First-principles data

diamond cubic Si (Fd-3m), H-Pd pair (H(i)–Pd(Si)), charge 0, spin 1/2, about C1 symmetry, nucleus: Si with 4 Si at 2.35 to 2.37 Å, 5.89 Å from the atom with the most spin by DD-PBE0 on HSE06 geometries (remark: the isotropic part lacks core polarization) => isotropic ²⁹Si hyperfine parameter A_iso -17.6 MHz, b(²⁹Si) (A∥ = a + 2b) -3.45 MHz